| crystal | space group | case | functional | result |
|---|---|---|---|---|
| K6 O1 Zn3 | C2/m | using the K6Hg3O cell parameters | HSE03 | electronic DOS in a window of about ±0.2 eV centered on the Fermi energy 0.398 states/eV per atom |
| Fe6 Ge2 Si1 | P-62m | - | WC | electronic DOS in a window of about ±0.2 eV centered on the Fermi energy 0.607 states/eV per atom; spin polarisation in the vicinity of the Fermi level -57.82 %; maximum site-projected spin moment 2.269 μB |